{"formula": "rhombohedral silver platinum bromide Ag2PtBr6", "sg": "R-3", "xc": "r2SCAN+rVV10", "average volume of silver atoms by Bader partitioning [Å^3]": 20.7, "average volume of platinum atoms by Bader partitioning [Å^3]": 16.1, "average volume of bromine atoms by Bader partitioning [Å^3]": 29.5}
{"formula": "hexagonal intermetallic Ca6RhAu2", "sg": "P-62m", "xc": "r2SCAN", "average volume of calcium atoms by Bader partitioning [Å^3]": 16.5, "average volume of rhodium atoms by Bader partitioning [Å^3]": 50.1, "average volume of gold atoms by Bader partitioning [Å^3]": 47.7}
{"formula": "Ti10VBi5", "sg": "I422", "xc": "r2SCAN", "average volume of titanium atoms by Bader partitioning [Å^3]": 14.0, "average volume of vanadium atoms by Bader partitioning [Å^3]": 18.3, "average volume of bismuth atoms by Bader partitioning [Å^3]": 30.6}
{"formula": "triclinic C6H9CdCl2N3S", "sg": "P-1", "xc": "r2SCAN+rVV10", "average volume of cadmium atoms by Bader partitioning [Å^3]": 17.8, "average volume of carbon atoms by Bader partitioning [Å^3]": 9.3, "average volume of nitrogen atoms by Bader partitioning [Å^3]": 13.1, "average volume of hydrogen atoms by Bader partitioning [Å^3]": 5.6, "average volume of sulfur atoms by Bader partitioning [Å^3]": 29.7, "average volume of chlorine atoms by Bader partitioning [Å^3]": 32.1}
{"formula": "monoclinic O2 S2 Sb3", "sg": "C2/m", "xc": "r2SCAN+rVV10", "average volume of antimony atoms by Bader partitioning [Å^3]": 21.1, "average volume of oxygen atoms by Bader partitioning [Å^3]": 12.7, "average volume of sulfur atoms by Bader partitioning [Å^3]": 26.9}
{"formula": "ThRhSi3", "sg": "I4mm", "xc": "r2SCAN", "average volume of thorium atoms by Bader partitioning [Å^3]": 21.2, "average volume of rhodium atoms by Bader partitioning [Å^3]": 20.3, "average volume of silicon atoms by Bader partitioning [Å^3]": 15.4}
{"formula": "hexagonal Cl3 I3 La2", "sg": "P-6", "xc": "r2SCAN+rVV10", "average volume of lanthanum atoms by Bader partitioning [Å^3]": 21.0, "average volume of iodine atoms by Bader partitioning [Å^3]": 42.4, "average volume of chlorine atoms by Bader partitioning [Å^3]": 26.7}
{"formula": "triclinic C11H11N3S2", "sg": "P-1", "xc": "r2SCAN+rVV10", "average volume of carbon atoms by Bader partitioning [Å^3]": 9.5, "average volume of hydrogen atoms by Bader partitioning [Å^3]": 6.7, "average volume of nitrogen atoms by Bader partitioning [Å^3]": 12.2, "average volume of sulfur atoms by Bader partitioning [Å^3]": 28.0}
{"formula": "tetragonal rubidium vanadium sulfide Rb4VS4", "sg": "P4_2/nmc", "xc": "r2SCAN+rVV10", "average volume of rubidium atoms by Bader partitioning [Å^3]": 29.7, "average volume of vanadium atoms by Bader partitioning [Å^3]": 10.1, "average volume of sulfur atoms by Bader partitioning [Å^3]": 39.0}
{"formula": "Ca7Ni4Si13", "sg": "P4/m", "xc": "r2SCAN", "average volume of calcium atoms by Bader partitioning [Å^3]": 12.6, "average volume of nickel atoms by Bader partitioning [Å^3]": 15.4, "average volume of silicon atoms by Bader partitioning [Å^3]": 20.8}
{"formula": "monoclinic intermetallic Ti3Zn4Al2", "sg": "C2/m", "xc": "r2SCAN", "average volume of titanium atoms by Bader partitioning [Å^3]": 12.0, "average volume of zinc atoms by Bader partitioning [Å^3]": 18.6, "average volume of aluminum atoms by Bader partitioning [Å^3]": 13.2}
{"formula": "tetragonal scandium ruthenium silicide ScRu2Si", "sg": "P4/mmm", "xc": "r2SCAN", "average volume of scandium atoms by Bader partitioning [Å^3]": 8.8, "average volume of ruthenium atoms by Bader partitioning [Å^3]": 17.2, "average volume of silicon atoms by Bader partitioning [Å^3]": 12.9}